{"compound": "SiO₂/4H-SiC stack with (0001) and (000-1) interfaces (model 4)", "system": "C dangling bond (backed by three Si) (charge -1; 0.8 Å into the 4H-SiC from the interface at the C face (000-1) of 4H-SiC; nearest its centre are C at 0.0 Å, Si at 1.8 Å and Si at 1.8 Å) in a stack", "method": "PBEsol on HSE06 geometries", "remark": "atoms' shifts narrowly missed their lab check; one small model of the interface", "defect-induced initial-state C 1s core-level shift for one atom 0.0 Å from the defect center [eV]": -1.73, "mean initial-state Si 2p core-electron binding energy shift (ΔCEBE) induced by the defect on 3 atoms lying 1.8 Å from its centre [eV]": -0.84, "mean initial-state C 1s core-level shift (CLS) in binding energy due to the defect for 2 atoms at 3.0 Å from its centre (lower in value of 2 inequivalent sets there) [eV]": -0.60, "defect-induced initial-state C 1s binding-energy shift for one atom 3.0 Å from the defect center (higher-valued of 2 site types at that distance) [eV]": -0.54, "defect-induced initial-state Si 2p core-level shift for one atom 3.1 Å from the defect center [eV]": -0.48, "initial-state C 1s core-level shift (CLS) in binding energy due to the defect for a single atom at 3.1 Å from its centre (lower in value of 2 inequivalent sites there) [eV]": -0.62}
{"compound": "Ni_3 cluster on the clean GaN(101̄0) surface", "system": "putative global minimum, unreacted with the surface", "method": "rev-vdW-DF2", "remark": "the same calculation in r2SCAN+rVV10 missed its lab check", "Eb = [n E_adatom/slab − E_cluster/slab − (n − 1) E_slab]/n [eV]": 0.60, "detachment energy of one atom to an isolated adatom [eV]": 0.86, "energy per metal atom referenced to the bulk phase of the metal [eV]": 1.25}
{"compound": "bare monoclinic HfO2(-111)", "system": "surface Hf atom (bonded to 6 O, and to O of the adsorbate; 0.8 Å below the adsorbate-free surface's top heavy atom; one of 2 alike) beside reacted hexafluoroacetylacetone (enol) (split into C5HF6O2 (on Hf) and H (on O)), coverage 0.76 per nm²", "method": "PBEsol ΔSCF on r2SCAN+rVV10 geometries", "remark": "its lab check passed, but had no case like this; other products may be lower; less sure for a transition metal in a compound", "Hf 4f7/2 BE shift from the substrate signal [eV]": -0.14}
{"compound": "amorphous In-Ga-Zn oxide (In:Ga:Zn = 2:1:2)", "system": "random atom, defect-free", "method": "HSE06 ΔSCF on r2SCAN geometries", "remark": "not checked against measurements; a learned potential made the glass", "highest In 3d core-level shift among 8 sites, relative to the mean In 3d binding energy of the defect-free film [eV]": 0.21, "In 3d binding energy shift scatter (1σ, 8 sites) [eV]": 0.22, "mean O 1s core-level binding-energy shift over 32 sites (relative to the O mean in the defect-free film) [eV]": -0.09, "O 1s chemical shift with respect to the average O 1s binding energy in the defect-free film, lowest of 32 sites [eV]": -0.72, "highest O 1s core-level shift among 32 sites, relative to the mean O 1s binding energy of the defect-free film [eV]": 0.53, "O 1s binding energy shift scatter (1σ, 32 sites) [eV]": 0.32}
{"compound": "pyridine adsorbed on chlorinated rutile TiO2(110), with 2.6 terminal Cl and 2.6 bridging Cl per nm²", "system": "molecularly adsorbed at 0.87 per nm²", "method": "r2SCAN+rVV10", "surface distortion energy [eV]": 0.47, "energy cost of distorting the adsorbate from its free geometry to its adsorbed geometry [eV]": 0.02, "interaction term of the adsorption energy, with adsorbate and surface in their deformed geometries [eV]": -2.06, "nonlocal dispersion component of E_ads [eV]": -0.47}
{"compound": "gaseous MnH(CO)3⁻", "system": "doublet, anion of: tricarbonylhydridomanganese", "method": "ωB97X-D3(BJ)", "θ_max(C–Mn–H) [°]": 180}
{"compound": "decomposition of surface-bound CHNC to surface-bound CNC and hydrogen adatom on Co(0001)", "method": "optB88-vdW//rev-vdW-DF2", "remark": "not checked against measurements", "reaction energy with each species adsorbed separately [eV]": 0.12}
{"compound": "SiF₂N(CH₃)₂/C49-TiSi₂(021) (Si-terminated, a < c < b)", "method": "rev-vdW-DF2", "remark": "this method missed its lab check", "E_form relative to CH₄, NH₃, SiH₄, HF and H₂ gases [eV]": -2.13}
{"compound": "the reaction Ni(CH3NC(CH3)NCH2)* → Ni* + CH3NC(CH3)NCH2* on Ni/Si-terminated NiSi(111)", "method": "harmonic transition-state theory on r2SCAN+rVV10//rev-vdW-DF2", "remark": "the same calculation in rev-vdW-DF2 missed its lab check on barriers; the saddle has no imaginary mode on a rigid slab", "log₁₀ of the forward rate constant kf (s⁻¹) at 200 °C": 3.0, "log₁₀ of the forward rate constant kf (s⁻¹) at 300 °C": 4.5, "log₁₀ of the forward rate constant kf (s⁻¹) at 400 °C": 5.6, "log10 of the reverse rate constant in s⁻¹ at 300 °C, per site at unit coverages": 7.2}
{"compound": "α-quartz SiO2", "space_group": "P3221", "system": "Cu on Si's site, charge 0, spin 3/2, about C2 symmetry, nucleus: Si with 4 O at 1.61 to 1.63 Å, 3.11 Å from the atom with the most spin, mean of 2 alike, the higher in isotropic coupling's size of 2 such", "method": "HSE06", "remark": "the isotropic part lacks core polarization", "²⁹Si A-tensor principal component of least magnitude [MHz]": 1.46, "middle principal silicon-29 HFC value by magnitude [MHz]": 4.10, "²⁹Si principal hyperfine coupling constant of largest magnitude [MHz]": 4.40}
{"compound": "vacant O site near the boundary between non-crystalline HfO₂ and non-crystalline InGa₃Zn₂O₈", "system": "1.4 Å into the amorphous InGa3Zn2O8 from interface 1, total charge +2, reaction: H in the O vacancy + H on a nearby anion → the vacancy + H2", "method": "r2SCAN + transition-state theory with a kT/h prefactor", "remark": "one path at one site in one model; not checked against measurements", "log10 of the ZPE-corrected forward rate constant in s⁻¹ at 125 °C": 5.2, "log10 of the ZPE-corrected forward rate constant in s⁻¹ at 400 °C": 8.6, "log10 kr (s⁻¹, ZPE-corrected, T = 125 °C)": 4.4, "log10 kr (s⁻¹, ZPE-corrected, T = 400 °C)": 8.1}
{"compound": "gas-phase reaction BCl2(OEt) → BCl2 + OEt", "method": "a collision-limit estimate on PBE0-D3(BJ)", "remark": "not checked against measurements", "upper bound on log10(k∞/s⁻¹) at 200 °C": -40.1, "upper bound on log10(k∞/s⁻¹) at 300 °C": -29.6, "upper bound on log10(k∞/s⁻¹) at 400 °C": -22.3}
{"compound": "a-Al₂O₃ slab with 7.2 surface OH per nm²", "system": "reaction O-[C3H9Si]* + GaCl3 → O-GaCl2* + [C3H9Si]Cl at a full inhibitor layer of (dimethylamino)trimethylsilane (bound by SiMe3(NMe2) + H* → SiC3H9* + C2H7N; 2.7 per nm²), 1.11 nm² of surface per supercell", "method": "r2SCAN+rVV10", "remark": "not checked against measurements; one patch of a glass that a learned potential made; the slab has a lower form", "energy of the transition state with respect to the separated reactants [eV]": 0.24, "activation energy from the adsorbed state [eV]": 1.57, "reaction energy from the separated reactants to the adsorbed products [eV]": -0.08, "net reaction energy with reactants and products at infinite separation [eV]": 0.07}
{"compound": "reaction Ni(CH2CHCH2)(Cp)* → Ni(CH2CHCH)(Cp)* + H* on Al/Ni-terminated NiAl(110)", "method": "RPBE//rev-vdW-DF2", "remark": "this method puts whole depositions too far uphill", "reaction energy with each species adsorbed separately [eV]": -0.02}
{"compound": "Cl solute atom in the Σ9 (221)/[11̄0] symmetric tilt GB of face-centred cubic Cu", "system": "Γ = 1/0.77 atoms/nm²", "method": "r2SCAN", "remark": "only its sign was checked against measurements", "change in ideal work of separation per segregant atom, Rice-Wang thermodynamic model, segregant remaining at its as-fractured site (negative if embrittling) [eV]": -2.88, "ΔW_sep per unit area, no solute redistribution after cleavage [J m-2]": -0.60}
{"compound": "aqueous [Y(C2H4NO2)(H2O)6]²⁺", "system": "dodecahedral, singlet, ligand bound by 1 amine N and 1 carboxyl O; ligand, in any protonation state: glycinate", "method": "B3LYP-D4/C-PCM with no outer waters", "r(O–H) for the most positive H [Å]": 0.970, "ZPE [kJ mol⁻¹]": 561.2, "CN_Y": 8}